Simulation summary

We ran r2SCAN meta-GGA on K6U2Mo4O21 (P-1) and found that its hole mass along the a-axis is 5.0 m_e.

We ran r2SCAN meta-GGA on Nb3CoN (Cmcm) and found that its minimum niobium–nitrogen bond distance d_min is 2.16 Å and its minimum niobium–cobalt bond distance d_min is 2.54 Å.

When β-Y2Si2O7 (C2/m) is calculated with r2SCAN meta-GGA, the average QTAIM charge of Y is 2.31 e, the average QTAIM charge of Si is 3.33 e and the average QTAIM charge of O is -1.61 e.

When Ba2ZnSe2F2 (P-4m2) is calculated with r2SCAN meta-GGA, the convex hull distance ΔE_hull is 20 meV/atom, the atomisation energy per atom is 4.47 eV atom⁻¹ and the ρ is 5.43 g/cm3.